crystal & space group & system & functional & result \\
\hline
TiPtSi & Pnma, orthorhombic & Mn atom occupying a Pt lattice site (Mn$_{\mathrm{Pt}}$), 1 in every 8 substituted & MS2 & net spin moment of the cell 3 μB; largest spin moment on one atom 2.672 μB \\
(11$\bar{2}$0)-oriented RaGaAs surface & P3m1, trigonal & 6.5 Å thick & HISS & ionization potential 3.1 eV \\
(100)-oriented Fe$_2$Ni$_5$ surface & C2/m, monoclinic & 5.0 Å thick & r2SCAN & density of states within about 0.2 eV of the Fermi level 1.015 states/eV per atom; spin polarisation near the Fermi level -69.60 %; largest spin moment on one atom 3.035 μB \\
(010)-oriented Ga$_3$NP$_2$ surface & Imm2, orthorhombic & 5.5 Å thick & r²SCAN+rVV10 & ionization potential 5.8 eV \\
(11$\bar{2}$0)-oriented CaCuZnAl surface & R3m, rhombohedral & 8.5 Å thick & BLYP & density of states within about 0.2 eV of the Fermi level 0.509 states/eV per atom \\
(100)-oriented germanium-III surface & - & d$_{slab}$ = 14.8 Å, hydrogen termination & HSE06 & calculated band gap 1.5 eV \\
CaPd$_2$Au$_4$ & I4/mmm, tetragonal & - & rev-vdW-DF2 & density of states within about 0.4 eV of the Fermi level 0.379 states/eV per atom \\
BeAl$_6$P$_2$As$_5$ & C2, monoclinic & near configuration & r2SCAN & lattice constant a 5.553 Å; lattice constant b 38.70 Å; lattice constant c 5.571 Å; shortest distance between the two Be atoms 3.649 Å \\